- Tl4Si5O12 in C2/c, (11-1) surface, ending in Tl (out of TlSi) over O, O, 2 O, Si (out of TlSi) and Tl, from the bulk band edges: HSE06 ionization potential 6.23 eV